Computed values

GaAlO3 in R-3, rhombohedral, ε_[11-20] = -1%, uniaxial / PBE / a: 4.925 angstrom / c: 13.41 angstrom / crystal density: 5.152 g/cm3 / mean nearest-neighbour (NN) spacing: 1.890 angstrom / minimum first-shell distance around Al: 1.877 angstrom / longest Al–neighbour distance in the first coordination sphere: 1.978 angstrom